Computed values

step in which adsorbed Al(C2H5)3Br and adsorbed ScBr2 react to give adsorbed Al(C2H5)2Br and adsorbed Sc(C2H5)Br2 on Al/Sc-terminated Al3Sc(111)
functional: rev-vdW-DF2
remark: the saddle is only one stage's, and another may be higher; DFT didn't follow the whole path
Al–C distance in the transition state, breaking bond: 3.02 Å
C-Sc separation at the saddle point for the nascent bond: 2.28 Å
ν‡ (magnitude of the imaginary frequency, fixed slab): 44 cm^-1
net Bader charge on the adsorbate in the activated complex: -0.58 e
E_ZPE(TS) − E_ZPE(IS): -0.03 eV